Simulation summary

Formula, Symmetry, Theory, Largest atomic moment [μB], Magnetisation [T], Size of the spin polarisation at Fermi level [%], Lead of parallel spins over the best other order [meV per magnetic atom]
CeGa6, P4/nbm, PBE, 0.72, 0.00, 0.0, -3